Computed values

According to ωB97X-D3(BJ), the gas-phase reaction CoCp(CO) + Si(OH)(NH2)3 → CoH(OSi(NH2)3)Cp(CO) (second reactant: a molecular model of a silanol on nitride; surface modeled: silicon nitride) has a molar reaction entropy ΔrS at T = 298 K and p = 1 bar of -203.0 J/(mol K) and a zero-point energy correction to the reaction enthalpy of 1.9 kJ/mol.
At the r²SCAN level, the 9 O atoms (those within 4 Å of the defect) at interstitial H (charge -1; as H on metal; nearest metals Ga at 1.6 Å, In at 2.1 Å, Zn at 2.6 Å, Zn at 3.2 Å and Zn at 3.3 Å) in a-InGaZnO₄ (cooling rate 3 K/ps) (remark: not checked against measurements; a learned potential made the glass; usually not the lowest form at this charge; includes a lasting rearrangement of the glass; without the cell's charged background, about 0.2 eV higher per unit of positive charge) shows an average O 1s XPS binding-energy shift (initial-state approximation, referenced to the same atoms without the defect) of 0.15 eV.
At the scalar-relativistic r2SCAN level, the He + Os system (two neutral atoms in free space) (head-on approach along the lowest potential curve found, at the stated c.m. energy) (remark: not checked against measurements) shows a r_min at 300 eV of 0.4737 Å, a r_min at 1000 eV of 0.3002 Å and a r_min at 3000 eV of 0.1842 Å.
At the RPBE level, the bcc W(110) / about 10 Å of melt-quenched TaN / bcc W(110) junction (the lowest in energy of 3 small samples, listed from the bottom up, close-packed rows parallel) (remark: the same calculation in r2SCAN missed its lab check; a learned potential made the glass) shows a minimum rigid work of separation over all cuts of 4.33 J m-2, a relaxed work of separation at the weakest rigid cut of 2.61 J m-2, a W_sep (rigid), lower W to TaN of 4.89 J m-2 and an unrelaxed work of separation of the TaN/upper W interface of 4.88 J m-2.